Formula  Symmetry  Case  Theory  Remark  Result
TiO2:Al (rutile, 2 Al_Ti + 1 V_O in 16 f.u.)  -  lowest arrangement found, (101) film clamped to the lattice of IrO2, space group P1, the ideal rutile cell's axes, single domain at 0 K and fixed strain  DFT-PBEsol  the same calculation in r2SCAN+rVV10 missed its lab check; the rutile cell can't hold a distortion that may lower it; functionals give different space groups; for one orientation of the dopants; seems to include a switch that may be irreversible; the cell is polar, so this may be a frozen ferroelectric's response; r2SCAN+rVV10 missed a lab check of how strain shifts anatase's soft mode; undoped rutile TiO2 comes out much too soft  induced out-of-plane polarisation at a field of 1 MV/cm, in the softer sense 26.95 μC cm⁻²; energy density ∫E dP on charging to 1 MV/cm in the softer of the two out-of-plane directions 5.27 J/cm³
interstitial H in amorphous InGaZnO4 of low density (4.75 g/cm³)  -  168-atom sample no. 3  r2SCAN + transition-state theory  a learned potential made the glass; the activation energy is too high, to judge by measurements  log D (base 10, D in cm²/s) for the +1 charge state at 100 °C -22.0; log D (base 10, D in cm²/s) for the +1 charge state at 200 °C -17.7; log D (base 10, D in cm²/s) for the +1 charge state at 300 °C -14.9; log D (base 10, D in cm²/s) for the +1 charge state at 400 °C -12.8
Cu  -  migration of the He interstitial, path: the lowest for long-range travel  DFT-PBEsol  this method missed its lab check  minimum eigenvalue of ΔP_ij = P_ij(saddle) − ⟨P_ij(ground state)⟩, averaged over orientations, P being the elastic dipole tensor (positive for expansion) -2.0 eV; ΔP_2 (ΔP_1 ≤ ΔP_2 ≤ ΔP_3), principal values of the saddle-point elastic dipole minus the orientation-averaged ground-state dipole, positive = expansive 0.7 eV; highest principal value of the activation elastic dipole tensor (saddle point minus orientation-averaged ground state, positive for expansion) 0.7 eV
amorphous In-Ga-Zn oxide (In:Ga:Zn = 2:1:1)  -  O atom (neighbours Ga at 1.88 Å (which has 4 O), Ga at 2.02 Å (5 O), In at 2.15 Å (6 O), In at 2.40 Å (6 O); 2.6 Å from the defect) at an O vacancy (charge +2; the missing O was bonded to 2 Ga and 1 Zn; nearest metals Zn at 2.0 Å, Ga at 2.2 Å, Ga at 2.3 Å, Ga at 2.5 Å and Ga at 3.3 Å)  HSE06 ΔSCF on r2SCAN geometries  not checked against measurements; a learned potential made the glass; without the cell's charged background, about 0.2 eV higher per unit of positive charge  O 1s core-level binding energy shift relative to the O average in the defect-free film 0.68 eV
WSi2  No. 139  W vacancy diffusion, self-diffusion, rich limits set by the pure elements or spontaneous vacancies, ignoring other compounds  optB86b-vdW on r2SCAN geometries  the same calculation in r2SCAN missed its lab check; may not be converged with the cell's size; a structure wasn't relaxed in its final electronic state; diffusion in real samples may be far faster  diffusion activation energy at the equilibrium vacancy concentration under W-rich conditions 9.59 eV; diffusion activation energy at the equilibrium vacancy concentration under Si-rich conditions 8.67 eV
near-interface regular Si–O bond, a-La2O3 on a-SiO2  -  2.7 Å into the amorphous SiO2 from interface 1, total charge 0, reaction: Si-O + a free H atom → Si• + H-O  r2SCAN+rVV10  one path at one site in one model; an end point may not be fully relaxed; may include a change elsewhere in the stack; the path dips below its start; not checked against measurements  energy of the initial state relative to the neutral site alone and a free H atom 0.00 eV
the gas-phase dissociation V(NH2)3 → V(NH2)2 + NH2  -  -  CCSD(T)//ωB97X-D3(BJ)  not checked against measurements  0 K bond dissociation energy 3.57 eV
single Zr atom on unsupported single-vacancy (SV) graphene, one C removed and the 3 vacancy-edge atoms exchanged for N  -  where it lands  r2SCAN+rVV10  this method missed its lab check  distance of the atom from the monolayer mid-plane 1.28 angstrom
TS2 (In–O bond cleavage, In2O3 model cluster In(OH)2(H2O)-OIn(OH)2(H2O), aqueous Cl⁻ etchant)  -  3 further explicit waters, etchant at 1 mol/L, a path on which the metal first binds the new group; at this point: In-O breaks  ωB97M-V/SMD//B3LYP-D4  -  WBI(In–O_leaving) 0.09; IAO charge on the central In atom 1.44 e; IAO charge on the leaving O -0.90 e
Ni2Al3  No. 164  exchange of a host Ni atom with a neighboring Ni vacancy, 4.01 Å jump with fractional vector 1, 1, 0  r2SCAN + a wind-force scattering model  this method missed its lab check; its sign is often wrong in transition metals; the jump passes through an intermediate minimum  wind effective valence times resistivity, K, with the current parallel to the atomic jump (negative sign for a wind force along the electron flow) -356 micro-ohm cm
hydrogen interstitial (H_i) in a-In-Ga-Zn-O with In:Ga:Zn = 2:1:2  -  161-atom sample no. 7  HSE06 (relaxed in HSE06)  a learned potential made the glass; not checked against measurements; the RPA puts such levels lower in energy  (+1/-1) transition level below the conduction band minimum (most stable site for each charge state, hydride only for charge -1) -1.04 eV; energy of the conduction band minimum relative to the (+1/-1) transition level, between each charge state's most favourable site -0.53 eV
otherwise H-terminated 4H-SiC(000-1)  -  reaction NH3(g) → NH2* + H* (dissociative adsorption) at two neighbouring top atoms (bare C and bare C), 0.98 nm² cell  r2SCAN+rVV10  not checked against measurements  adsorption energy before reaction (negative if bound) -0.98 eV; energy change on going from the separated reactants to the product -2.89 eV
gaseous Mo(O)H  -  name: hydridooxomolybdenum  binary-encounter-Bethe (BEB) theory on Hartree-Fock orbitals with an ωB97M-V threshold  not checked against measurements; Hartree-Fock's electronic state may differ from DFT's  σ_max (total electron-impact ionization) 6.56 Å²; incident electron energy at maximum ionization cross section 76 eV
(Ga, V) co-doped rutile TiO2 with 1 Ga and 1 V on Ti sites in 8 formula units  -  lowest arrangement found, stress-free, space group P1, the ideal rutile cell's axes a ≤ b  PBEsol on r2SCAN+rVV10 geometries  not checked against measurements  average gallium Born charge along a 3.75 e; ⟨Z*_bb⟩ of Ga 3.49 e; site-averaged BEC of Ga along c 4.56 e; average oxygen Born charge along a -2.70 e; ⟨Z*_bb⟩ of O -2.74 e; site-averaged BEC of O along c -3.31 e
N–Pt pair (neutral atoms, isolated)  -  lowest electronic state found  scalar-relativistic r2SCAN  -  highest occupied molecular orbital energy at a separation of 0.2 Å -5.26 eV; highest occupied molecular orbital energy at a separation of 0.25 Å -5.23 eV; highest occupied molecular orbital energy at a separation of 0.3 Å -4.84 eV; highest occupied molecular orbital energy at a separation of 0.35 Å -4.51 eV; highest occupied molecular orbital energy at a separation of 0.4 Å -4.40 eV; highest occupied molecular orbital energy at a separation of 0.45 Å -4.56 eV
monoclinic HfO2  No. 14  In incorporated on the Hf sublattice (In_{Hf})  DFT-r2SCAN  -  Bader charge of the In atom in charge state +1 2.01 e; Bader charge of the In atom in charge state -1 2.03 e